Crystal & Space group & System & Theory & Result \\
\hline
TaPd3 & Pmmn & same cell size and shape as TaNi3 & LDA & DOS within ~0.2 eV of EF 0.421 states/eV per atom \\
orthorhombic PtSi & Pnma & -2% uniaxial strain along [001] & PBEsol & DOS within ~0.2 eV of EF 0.223 states/eV per atom; ΔE vs. the undeformed cell 3.908 meV atom⁻¹; longitudinal stress in uniaxial tension (+) or compression (−) -4.180 GPa \\
ZrS & P4/nmm & under biaxial strain of -1% in the (001) plane & r2SCAN & DOS within ~0.2 eV of EF 0.662 states/eV per atom; avg. Fermi velocity vF 4.461 10⁵ m/s; ΔE vs. the undeformed cell 3.370 meV atom⁻¹; average in-plane stress (tensile positive) -2.805 GPa \\
LaNiSb2 & P4/nmm & under biaxial strain of +1% in the (110) plane & HSE06 & DOS within ~0.2 eV of EF 0.414 states/eV per atom; ΔE vs. the undeformed cell 2.099 meV atom⁻¹; average in-plane stress (tensile positive) 1.325 GPa \\
Au3In & Pm-3m & - & HSE06 & DOS within ~0.2 eV of EF 0.258 states/eV per atom; avg. Fermi velocity vF 13.57 10⁵ m/s \\
MoPd3 & Pmm2 & - & HISS & DOS within ~0.2 eV of EF 0.856 states/eV per atom; avg. Fermi velocity vF 3.698 10⁵ m/s \\
VNb & Fd-3m & - & LDA & DOS within ~0.2 eV of EF 1.561 states/eV per atom; avg. Fermi velocity vF 4.109 10⁵ m/s \\
Cu2ZrP2 & P-3m1 & +3% uniaxial strain along [0001] & r2SCAN+SOC & DOS within ~0.2 eV of EF 0.143 states/eV per atom; ΔE vs. the undeformed cell 8.326 meV atom⁻¹; longitudinal stress in uniaxial tension (+) or compression (−) 5.667 GPa \\